DFT results

With HSE06+D3, we obtain for CNH6F (No. 160) (+1.5% (0001) biaxial strain, out-of-plane dimension fixed) a computed E_gap of 7.94 eV.